DFT-r2SCAN predicts that YTiN2 [R-3m] has an Y 4d projected DOS at the Fermi level (states/eV per Y atom) of 0.25, a Ti 3d projected DOS at the Fermi level (states/eV per Ti atom) of 0.83 and a N 2p projected DOS at the Fermi level (states/eV per N atom) of 0.091. DFT-r2SCAN gives La2AuZn3Ge4 [P-4m2] a calculated Eg of 0.0 eV. DFT-r2SCAN gives Ca2MnH6 [Fm-3m] a net magnetic moment μ of 0.0 Bohr magnetons per atom. DFT-r2SCAN predicts that Li2ZnGeS4 [Pc] has a calculated rate of change of the minimum vertical gap with the natural logarithm of volume of -0.19 eV and a bulk modulus B of 45.2 GPa. r²SCAN+U+rVV10 gives α-VTeO4 [P21/c] a magnetic moment at the V site of 0.71 μ_B. DFT-r2SCAN predicts that HfTiMoCu [F-43m] has a volume-normalized absorption cross section of a small nanosphere in water (400–700 nm) of 13 μm²/μm³ and a volume-normalized absorption cross section of a small nanosphere in water (700–1350 nm) of 3.9 μm²/μm³. DFT-r2SCAN predicts that Th6TcIn2 [P-62m] has a Re(ε) at 633 nm of -14 and a dielectric loss factor ε″ at 633 nm wavelength of 27. DFT-r2SCAN predicts that SrAu5 [P6/mmm] has an optical reflectivity R at 450 nm of 49 %, an optical reflectivity R at 550 nm of 62 %, an optical reflectivity R at 633 nm of 62 % and an optical reflectivity R at 650 nm of 61 %. DFT-r2SCAN predicts that Ca2Pd3ZnSn4 [P-4m2] has an atomic volume of 22 Å3/atom. DFT-r2SCAN gives CuGaTiSe3 [Cmcm] a ρ_calc of 5.68 g/cc. DFT-r2SCAN gives Sc8Fe2Ag [Imm2] a mean net atomic charge of Sc from Bader analysis of 1.17 e, a mean net atomic charge of Fe from Bader analysis of -3.23 e and a mean net atomic charge of Ag from Bader analysis of -2.93 e. DFT-r2SCAN gives Pt6Cu5Sn [Cmmm] a ρλ product along the least favorable axis of 11.1 ×10⁻¹⁶ Ω m². DFT-r2SCAN gives Ag2GaSe2S [Cc] a magnitude of CQ(S) of 8.20 MHz and a highest zero-field quadrupole resonance frequency of the S nuclei of 4.48 MHz. r²SCAN+U+rVV10 shifted to the HSE06 gap predicts that Na2WCl6 [P21/c] has a n(589 nm) at 20° from the a axis of 1.95, a 589 nm refractive index along an indicatrix axis inclined at 11° to b of 2.04 and a n(589 nm) at 15° from c of 2.07. DFT-HSE06 gives CuAlSiSe4 [I-4] a calculated Eg of 3.1 eV. DFT-r2SCAN predicts that Ba3CeTh2N6 [C2/m] has an effective hole mass along a direction 18° from the a axis of 0.62 m_e, a mh* along b of 0.71 m_e and an effective hole mass along a direction tilted 18° from the normal to the a–b plane of 0.81 m_e. DFT-r2SCAN gives Nb5Pd [Cmmm] an optical reflectivity R at 450 nm of 59 %, an optical reflectivity R at 550 nm of 65 %, an optical reflectivity R at 633 nm of 70 % and an optical reflectivity R at 650 nm of 70 %. r²SCAN+rVV10 gives TaNb5Te12 [C2/m] a net spin moment μS from a spin-orbit calculation of 0.17 μB per formula unit. r²SCAN+U shifted to the HSE06 gap predicts that FrMnAtO6 [P312] has an ordinary refractive index at 589 nm of 2.26 and a n (E ∥ c, λ = 589 nm) of 2.01. DFT-r2SCAN gives Ca2CoZnN [P4/mmm] a cobalt 3d occupation number per atom of 7.7, an occupied Co 3d band centre relative to EF of -2.40 eV, a zinc 3d occupation number per atom of 10, an occupied Zn 3d band centre relative to EF of -7.49 eV, a nitrogen 2p occupation number per atom of 4.5 and an occupied N 2p band centre relative to EF of -4.47 eV. DFT-r2SCAN predicts that Dion–Jacobson CsLaTa2O7 has an energy separation between the two highest valence bands of 0.00 eV. r²SCAN+rVV10 gives C14H10F3NO [P-1] a closest H–N contact distance of 1.02 Å, a closest C–H contact distance of 1.08 Å, a closest C–O contact distance of 1.23 Å, a closest C–F contact distance of 1.34 Å and a dNN(C–C) of 1.39 Å. r²SCAN+SOC gives KFe2S3 [Cmcm] an iron orbital moment m_orb for the [0.02 1 0] spin direction of 0.032 μ_B and a μ_orb of Fe (spins ∥ c) of 0.038 μ_B. DFT-r2SCAN gives Hf3Pd4P3 [Pnma] an average interband ε₂ between 800 and 2500 nm of 27. DFT-r2SCAN predicts that ScTi2NbN4 [P2/m] has a lightness (L*) of 88, an a* (CIELAB colour) of -6, a CIE b* of 46 and a CIELAB chroma of 47. r²SCAN+U gives FrFePO4·6H2O [Imm2] a mean Fe spin magnetic moment including the spin polarization it induces of 4 μ_B. DFT-r2SCAN predicts that 119Sn Mössbauer spectroscopy of Cu2SnO3 [Imm2] has a Sn isomer shift relative to CaSnO3 or SnO2 of 0.94 mm/s, a quadrupole splitting (QS) at the Sn site of -0.67 mm/s, a Sn-site Vzz of 8.07 ×10²¹ V/m² and a (Vxx − Vyy)/Vzz at the Sn site of 0.02. DFT-HSE06 gives Na3NiO3 [P-1] a largest magnitude of the magnetisation integrated over one Ni-centred atomic sphere of 1.92 μ_B and a largest magnitude of the magnetisation integrated over one O-centred atomic sphere of 0.33 μ_B. DFT-r2SCAN predicts that CaYIr4Ge4 [P4/mmm] (remark: metallic, and in good metals electrons carry most of the heat) has a B/G ratio of 1.83, a longitudinal sound velocity of 4.79 km s⁻¹, a transverse sound velocity of 2.69 km s⁻¹, an average sound speed v_avg of 2.99 km s⁻¹, a characteristic Debye temperature Θ of 342 K and a minimum lattice thermal conductivity of 0.83 W/(m K). DFT-r2SCAN gives PrFe2Ge2 [I4/mmm] a Re(ε) at 633 nm of 0.73 and a dielectric loss factor ε″ at 633 nm wavelength of 14. r²SCAN+rVV10 predicts that LaIBr2 [Cmcm] has a calculated Eg of 2.6 eV. DFT-r2SCAN predicts that NiPd4Cu [P4/mmm] has a ρ_calc of 11.1 g/cc.